Calculated properties

At the r²SCAN ΔSCF on r²SCAN+rVV10 geometries level, a C atom (in C4F6; bonded to 2 F and C, and to O of the surface) of reacted hexafluorobutadiene (inserted into a surface Si-O bond) on dried amorphous SiO2 surface with strained, exposed Si and a free OH density of 1.4 nm⁻² (surface coverage 0.69 nm⁻²) (remark: not checked against measurements; one small patch, and a learned potential made the glass; the surface is metastable, as it has a lower form; other products may be lower) shows a C 1s core-level shift with respect to C bound to 2 F and another C in gaseous C4F6 of 1.20 eV, an initial-state contribution to the C 1s core-level shift relative to C bonded to 2 F and C in gas-phase C4F6 of 1.65 eV and a final-state contribution to the C 1s core-level shift relative to C bonded to 2 F and C in gas-phase C4F6 of -0.45 eV.